DFT results

| compound | space group | system | theory | remark | isotropic part of the ³⁵Cl hyperfine interaction [MHz] | anisotropic HFCC b for ³⁵Cl (A∥ = a_iso + 2b) [MHz] |
|---|---|---|---|---|---|---|
| 4H-SiC | - | chlorine at the carbon position paired with vanadium at the silicon position, 4H polytype, charge +2, spin 1, on the quasi-cubic site of C and the quasi-cubic site of Si, about C3v symmetry, nucleus: Cl with 3 Si at 2.29 Å and 1 V at 2.35 Å, part of the defect, 2.35 Å from the atom with the most spin | PBEsol on HSE06 geometries | the isotropic part lacks core polarization; in a test radical the isotropic part was over 25% off the all-electron value | -7.36 | -0.58 |
| beta-Ga2O3 | C2/m | Cl on O's site next to Mg on Ga's site, charge +1, spin 1/2, on the O site with 3 Ga at a mean 1.91 Å and the Ga site with 6 O at a mean 2.00 Å, about C1 symmetry, nucleus: Cl with 2 Ga at 2.24 to 2.40 Å and 1 Mg at 2.40 Å, part of the defect, 3.14 Å from the atom with the most spin | DD-PBE0 on HSE06 geometries | the isotropic part lacks core polarization | -0.94 | 0.17 |
| α-Al2O3 | R-3c | Cl_O–Y_Al pair, charge +2, spin 1/2, about C1 symmetry, nucleus: Cl with 3 Al at 2.15 to 2.25 Å and 1 Y at 2.55 Å, part of the defect, 6.12 Å from the atom with the most spin | r²SCAN on HSE06 geometries | the isotropic part lacks core polarization; in a test radical the isotropic part was over 25% off the all-electron value | 0.79 | 0.93 |